Computed values

At the r2SCAN level, the (110) surface of TiCu<sub>2</sub>Al (#225) (thickness t = 4.2 Å) shows an average nearest-neighbor distance ⟨d<sub>NN</sub>⟩ of 2.530 angstrom, a slab thickness between the outermost nuclei of 2.467 angstrom and a shortest nearest-neighbor distance of 2.481 angstrom.
At the PBEsol level, the (110) surface of CrIrCo2 (Cmcm) (8.8 Å film) (remark: doubtful) shows an average nearest-neighbor distance ⟨d<sub>NN</sub>⟩ of 2.421 angstrom, a slab thickness between the outermost nuclei of 7.233 angstrom and a shortest nearest-neighbor distance of 2.365 angstrom.
At the r2SCAN level, the (110) surface of VP (#109) (thickness t = 13.3 Å) shows an average nearest-neighbor distance ⟨d<sub>NN</sub>⟩ of 2.336 angstrom, a slab thickness between the outermost nuclei of 12.41 angstrom and a shortest nearest-neighbor distance of 2.236 angstrom.
According to r2SCAN, the (110) surface of Ti3RhPt2 (P4/mmm) (8.0 Å film) has an average nearest-neighbor distance ⟨d<sub>NN</sub>⟩ of 2.640 angstrom, a slab thickness between the outermost nuclei of 6.533 angstrom and a shortest nearest-neighbor distance of 2.483 angstrom.
According to r2SCAN, the (10-10) surface of Sc<sub>3</sub>IrGa<sub>5</sub> (#189) (thickness t = 5.7 Å) has an average nearest-neighbor distance ⟨d<sub>NN</sub>⟩ of 2.618 angstrom, a slab thickness between the outermost nuclei of 4.527 angstrom and a shortest nearest-neighbor distance of 2.567 angstrom.
At the r2SCAN level, the (110) surface of In<sub>2</sub>SnS (#122) (thickness t = 8.8 Å) shows an average nearest-neighbor distance ⟨d<sub>NN</sub>⟩ of 2.652 angstrom, a slab thickness between the outermost nuclei of 7.718 angstrom and a shortest nearest-neighbor distance of 2.562 angstrom.
According to PBEsol, the (100) surface of Sr<sub>2</sub>Cu<sub>2</sub>CoO<sub>2</sub>S<sub>2</sub> (#139) (thickness t = 7.6 Å) has an average nearest-neighbor distance ⟨d<sub>NN</sub>⟩ of 2.176 angstrom, a slab thickness between the outermost nuclei of 6.724 angstrom and a shortest nearest-neighbor distance of 1.886 angstrom.
According to PBEsol, the (110) surface of Ta<sub>5</sub>Fe (#123) (thickness t = 9.0 Å) has an average nearest-neighbor distance ⟨d<sub>NN</sub>⟩ of 2.625 angstrom, a slab thickness between the outermost nuclei of 6.765 angstrom and a shortest nearest-neighbor distance of 2.431 angstrom.
According to PBEsol, a film, in (110) orientation, of Ir<sub>4</sub>Co<sub>5</sub> (≈11-Å-thick layer, film plane {100} in the underlying cubic frame, outermost Co exchanged for Ru) has an average nearest-neighbor distance ⟨d<sub>NN</sub>⟩ of 2.531 angstrom, an out-of-plane distance between the outermost atoms of 9.240 angstrom and a substituent–host nearest-neighbor distance in the film of 2.548 angstrom.
At the r2SCAN level, the (001) surface of MoRh2 (Pnma) (8.2 Å film) shows an average nearest-neighbor distance ⟨d<sub>NN</sub>⟩ of 2.554 angstrom, a slab thickness between the outermost nuclei of 6.924 angstrom and a shortest nearest-neighbor distance of 2.515 angstrom.
According to HSE06, the (110) surface of CsZnInP2 (C2/m) (11.9 Å film) has an average nearest-neighbor distance ⟨d<sub>NN</sub>⟩ of 2.655 angstrom, a slab thickness between the outermost nuclei of 11.69 angstrom and a shortest nearest-neighbor distance of 2.274 angstrom.
At the r2SCAN level, the (110) surface of MgSc<sub>2</sub>Ir (#225) (thickness t = 7.0 Å) shows an average nearest-neighbor distance ⟨d<sub>NN</sub>⟩ of 2.799 angstrom, a slab thickness between the outermost nuclei of 5.952 angstrom and a shortest nearest-neighbor distance of 2.668 angstrom.
At the r2SCAN level, the (10-11) surface of RuPt (#166) (thickness t = 4.7 Å) shows an average nearest-neighbor distance ⟨d<sub>NN</sub>⟩ of 2.548 angstrom, a slab thickness between the outermost nuclei of 3.402 angstrom and a shortest nearest-neighbor distance of 2.494 angstrom.
At the r2SCAN level, the (010) surface of scotlandite (PbSO<sub>3</sub>) (thickness t = 8.0 Å) shows an average nearest-neighbor distance ⟨d<sub>NN</sub>⟩ of 1.728 angstrom, a slab thickness between the outermost nuclei of 7.581 angstrom and a shortest nearest-neighbor distance of 1.507 angstrom.
According to HSE06, the (010) surface of MnBiS<sub>2</sub>Cl (#62) (thickness t = 5.7 Å) (remark: not the ground state) has an average nearest-neighbor distance ⟨d<sub>NN</sub>⟩ of 2.472 angstrom, a slab thickness between the outermost nuclei of 3.983 angstrom and a shortest nearest-neighbor distance of 2.393 angstrom.
At the HSE06 level, the (010) surface of BaMg2S3 (Immm) (12.9 Å film) shows an average nearest-neighbor distance ⟨d<sub>NN</sub>⟩ of 2.590 angstrom, a slab thickness between the outermost nuclei of 10.69 angstrom and a shortest nearest-neighbor distance of 2.421 angstrom.